Calculated properties

According to r²SCAN-L, Pd4La3Ge4 (C2/m) has a density of states within about 0.4 eV of the Fermi energy of 0.639 states/eV per atom.
At the AM05 level, Re substituting for Nb in L12 NbRu3 (Pm-3m) (1 in 8) shows a density of states within about 0.4 eV of the Fermi energy of 1.063 states/eV per atom.
According to DFT-PBEsol, La2Co2B3C (P1) (remark: doubtful: the average over energy may be far from the value at the Fermi level itself, and can even change the other way) has a density of states within about 0.4 eV of the Fermi energy of 0.589 states/eV per atom.
At the DFT-HSE06 level, a neutral Ta vacancy in TaMoIr2 (P4/mmm) (32-atom cell) shows a density of states within about 0.4 eV of the Fermi energy of 0.669 states/eV per atom.
At the HSE12s level, a neutral Ba-site vacancy (20-fold site) in In7Au2Ba3 (C2/m) (cell size N_atoms = 36) shows a density of states within about 0.4 eV of the Fermi energy of 0.422 states/eV per atom.
According to DFT-HSE06, a Gd dopant on a Mo site (12-fold site) in Mo3B2 (P4/mbm) (1 in every 18 substituted) has a density of states within about 0.4 eV of the Fermi energy of 0.410 states/eV per atom, a spin polarization P close to the Fermi level of -0.90 %, a net μ_spin per cell of 7.174 μ_B and a max. atomic spin moment ms of 7.038 μ_B.
At the vdW-DF3-opt2 level, Ni12PtSb3 (P4/mmm) shows a density of states within about 0.4 eV of the Fermi energy of 1.167 states/eV per atom.
At the HSEsol level, neutral antisite In on the Mg sublattice (13-fold site) in In2ZnMg6 (P-62m) (cell size N_atoms = 27) shows a density of states within about 0.4 eV of the Fermi energy of 0.343 states/eV per atom.
According to SG4, YSc2Hf3Ir6 (Immm) has a density of states within about 0.4 eV of the Fermi energy of 0.573 states/eV per atom and a ScHfIr2–YHfIr2 mixing energy (I4/mmm endmembers as reference) of 4.649 meV atom⁻¹.
At the DFT-PBEsol level, a neutral interstitial O atom in La4SbP2Se (P2/m) (cell size N_atoms = 32) shows a density of states within about 0.4 eV of the Fermi energy of 0.225 states/eV per atom.
At the BLYP level, an As dopant on a Ge site in PtCaGeSi2 (I4mm) (1 in every 9 substituted) shows a density of states within about 0.4 eV of the Fermi energy of 0.286 states/eV per atom.
According to DFT-PBEsol, a neutral Au-site vacancy in Zn2AuCaGe (I4mm) (cell size N_atoms = 25) has a density of states within about 0.4 eV of the Fermi energy of 0.363 states/eV per atom.